crystal	functional	remark	electron barrier from the lower sheet into the upper [eV]
2D heterostructure GaS/GeSe	r²SCAN+rVV10 with HSE06 band edges	-	-0.344
2D heterostructure YOI/HfSSe	r²SCAN+rVV10 with HSE06 band edges	-	2.37
2D heterostructure WS₂/ZrSe₂	r²SCAN+rVV10 with HSE06 band edges	-	1.09
2D heterostructure HfNCl/WSi₂N₄	r²SCAN+rVV10 with HSE06 band edges	-	-1.19
2D heterostructure BiOBr/ZrS₂	r²SCAN+rVV10 with HSE06 band edges	-	0.179
BiOCl on GaS	r²SCAN+rVV10 with HSE06 band edges	-	-1.16
2D heterostructure ZrS₂/InSe	r²SCAN+rVV10 with HSE06 band edges	-	-0.884
2D heterostructure Mo₀.₇₅W₀.₂₅Te₂/HfSe₂	r²SCAN+rVV10 with HSE06 band edges	-	0.992
2D heterostructure ZrNI/PbI₂	r²SCAN+rVV10 with HSE06 band edges	-	0.0455
SnS2 on ZrNBr	r²SCAN+rVV10 with HSE06 band edges	-	-0.505
2D heterostructure GaSe/WSi₂N₄	r²SCAN+rVV10 with HSE06 band edges	-	-0.371
2D heterostructure BiOCl/Bi₂Te₂S	r²SCAN+rVV10 with HSE06 band edges	-	0.225
2D heterostructure GeBi₂Te₄/CdI₂	r²SCAN+rVV10 with HSE06 band edges	-	-1.12
2D heterostructure SnS₂/In2Se3-oct	r²SCAN+rVV10 with HSE06 band edges	-	0.465
2D heterostructure ScOBr/Sb₂Te₃	r²SCAN+rVV10 with HSE06 band edges	-	1.15
2D heterostructure MoSe₂/TiNBr	r²SCAN+rVV10 with HSE06 band edges	unreliable, as it has next to no gap	1.54
2D heterostructure MoTe₂/MoS₂	r²SCAN+rVV10 with HSE06 band edges	-	0.387
HfNBr on GaSe	r²SCAN+rVV10 with HSE06 band edges	-	-0.676
2D heterostructure MoTeSe/MgAl₂Se₄	r²SCAN+rVV10 with HSE06 band edges	-	-0.865
2D heterostructure MoSe₂/GaSe	r²SCAN+rVV10 with HSE06 band edges	-	-0.462
MgBr2 on HfS2	r²SCAN+rVV10 with HSE06 band edges	-	2.74
2D heterostructure YOI/MoTe₂	r²SCAN+rVV10 with HSE06 band edges	-	1.24
2D heterostructure MgI₂/Mo₀.₅W₀.₅S₂	r²SCAN+rVV10 with HSE06 band edges	-	1.50
2D heterostructure CdCl₂/WSTe	r²SCAN+rVV10 with HSE06 band edges	-	-0.594